ScMg4Au5 (P4/mmm) by DFT-r2SCAN -> mean atomic volume 17.9 Å³/atom
tetragonal Sc<sub>4</sub>HfPd<sub>5</sub> (P4/mmm) by DFT-r2SCAN -> mean atomic volume 18.0 Å³/atom
Sc4ON (Imma) by DFT-r2SCAN -> mean atomic volume 15.7 Å³/atom
tetragonal TiRhPtGa (I-4m2) by DFT-r2SCAN -> mean atomic volume 14.5 Å³/atom
tetragonal SrAgCu<sub>2</sub>F<sub>8</sub> (I-4) by DFT-r2SCAN -> mean atomic volume 12.9 Å³/atom
orthorhombic MoFe<sub>2</sub>Pt<sub>5</sub> (Pbam) by DFT-r2SCAN -> mean atomic volume 14.7 Å³/atom
tetragonal Pd<sub>4</sub>PtAu<sub>3</sub> (I4/mmm) by DFT-r2SCAN -> mean atomic volume 15.9 Å³/atom
rhombohedral Pt<sub>2</sub>CuAu (R-3m) by DFT-r2SCAN -> mean atomic volume 15.0 Å³/atom